Computed values

compound	case	theory	remark	minimum energy thermochemically required for the reaction at 0 K [eV]
gas-phase dissociative electron attachment e⁻ + GaCl2(Me-amd) → GaCl2 + Me-amd⁻	Me-amd: N,N'-dimethylacetamidinato	ωB97M-V//ωB97X-D3(BJ)	not checked against measurements	2.43
gas-phase dissociative ionization e⁻ + tBu-amd → CH3C(N)NC(CH3)3 + tBu⁺ + 2 e⁻	parent molecule: the neutral radical of the N,N'-di-tert-butylacetamidinato ligand	PBE0-D3(BJ)//ωB97X-D3(BJ)	not checked against measurements	9.41
the gas-phase dissociative electron attachment e⁻ + AlH3(NHMe2) → AlH3⁻ + HNMe2	-	B2GP-PLYP-D3(BJ)//ωB97X-D3(BJ)	not checked against measurements	1.08
electron-induced dipolar dissociation of gaseous SiHBrI$_2$ into I⁻ and SiHBrI⁺	-	ωB97M-V//ωB97X-D3(BJ)	not checked against measurements	7.50
gas-phase dissociative electron attachment e⁻ + IrCp(CO)(PH3) → IrCp(PH3)⁻ + CO	-	B2GP-PLYP-D3(BJ)//ωB97X-D3(BJ)	not checked against measurements	2.29
gas-phase dissociative electron attachment e⁻ + SiH2(OMe)2 → SiH2(OMe)⁻ + OCH3	-	ωB97M-V//ωB97X-D3(BJ)	not checked against measurements	3.64
gas-phase dissociative ionization e⁻ + norbornadiene → C7H7 (SMILES C1=CC2C=C[C]1C2) + H⁺ + 2 e⁻	parent molecule: bicyclo[2.2.1]hepta-2,5-diene	B2GP-PLYP-D3(BJ)//ωB97X-D3(BJ)	this method's mean absolute error is over its lab check's limit	18.15
reaction RhH(OAc)$_2$(g) + e⁻ → RhH(OAc)⁻(g) + OAc(g)	-	r2SCAN-D4//ωB97X-D3(BJ)	not checked against measurements	2.35